Task: estimate the DFT-PBEsol result for rutile-type TiO2 with 4 substitutional V and 1 vacancy, both on the Ti sublattice, per 12 formula units (energetically preferred among sampled configurations, mechanically free, P1 structure) (remark: not checked against measurements).
Answer: lowest zone-center optical phonon (35-atom cell, no LO-TO splitting) 64 cm-1 and highest zone-center optical phonon (35-atom cell, no LO-TO splitting) 968 cm-1

Task: estimate the DFT-PBEsol result for perovskite-phase CaTiO3 with Zn occupying 1 of the Ti sites and La occupying 2 of the Ca sites in 8 formula units (energetically preferred among sampled configurations, mechanically free, P1 structure) (remark: not checked against measurements).
Answer: lowest zone-center optical phonon (40-atom cell, no LO-TO splitting) 71 cm-1 and highest zone-center optical phonon (40-atom cell, no LO-TO splitting) 778 cm-1

Q: What does DFT-PBEsol give for perovskite-phase BaZrO3 with Al occupying 1 of the Zr sites and F occupying 1 of the O sites in 8 formula units (energetically preferred among sampled configurations, mechanically free, P4 structure) (remark: not checked against measurements; its symmetry isn't settled)?
A: The lowest zone-center optical phonon (40-atom cell, no LO-TO splitting) is 2 cm-1 and the highest zone-center optical phonon (40-atom cell, no LO-TO splitting) is 806 cm-1.